Computed values

intermetallic AgLaZnIn2 (I4mm) | DFT-PBEsol | C33: 106.4 GPa | C44: 41.69 GPa | isotropically averaged Drude plasma energy: 4.903 eV | ab-plane unscreened plasma frequency: 5.184 eV | ħω_p,c: 4.288 eV | direction-averaged ρλ: 13.52 10⁻¹⁶ Ω m²